{"formula": "tetragonal Br6 Rb2 Ta1", "sg": "I4/mmm, #139", "xc": "r²SCAN+rVV10", "volumetric mass density [g/cc]": 4.78, "energy relative to competing phases [meV/atom]": -16, "E_coh per atom [eV/atom]": 3.61}
{"formula": "cubic Au1 Na1", "sg": "Fm-3m, #225", "xc": "DFT (PBE)", "ΔH_f [eV/atom]": -0.1}
{"formula": "cubic Be6 Os7 U4", "sg": "Im-3m, #229", "xc": "r2SCAN meta-GGA", "ΔH_f [eV/atom]": -0.2}
{"formula": "Bi2ONF", "sg": "Pnma", "xc": "HSE06 hybrid DFT", "calculated band gap [eV]": 1.8}
{"formula": "monoclinic O13 U5", "sg": "P2/m, #10", "xc": "r²SCAN+rVV10", "mean atomic volume [Å^3/atom]": 19}
{"formula": "rhombohedral F6 Nb1 Tl1", "sg": "R-3, #148", "xc": "r²SCAN+rVV10", "volumetric mass density [g/cc]": 5.54, "E_coh per atom [eV/atom]": 4.92}
{"formula": "RbKO", "sg": "P4/nmm", "xc": "r²SCAN+rVV10", "volumetric mass density [g/cc]": 3.61, "energy relative to competing phases [meV/atom]": 20, "E_coh per atom [eV/atom]": 2.69}
{"formula": "Mg4CdS5", "sg": "C2/m", "xc": "r²SCAN+rVV10", "volumetric mass density [g/cc]": 3.41, "energy relative to competing phases [meV/atom]": 22, "E_coh per atom [eV/atom]": 3.89}